DFT results

missing gallium atom with 2 added H near the interface of amorphous SiO2 on amorphous InGaZnO4, 2.6 Å from interface 1 on the amorphous InGaZnO4 side by HISS (remark: one site in one model; a metastable level in HSE06; includes a wider rearrangement of the stack; an unsure charge correction; the same calculation in HSE06 missed its lab check) -> defect level (+4/+3) above EV of a-InGaZnO4 1.81 eV
O vacancy with added N near the amorphous Al2O3/amorphous InGaZnO4 interface, 1.4 Å from interface 2 on the amorphous Al2O3 side by TASK (remark: one site in one model; one charge is only metastable; the glass itself may hold the carrier; the same calculation in HSE06 missed its lab check) -> defect level (+1/0) above EV of a-InGaZnO4 -0.45 eV